Calculated properties

| compound | space group | functional | theoretical band gap [eV] |
|---|---|---|---|
| BaPt₂Zn₂ | I4/mmm, #139 | HSE06 | 0.0 |
| SrAg₂Ga | R-3m, #166 | BLYP | 0.0 |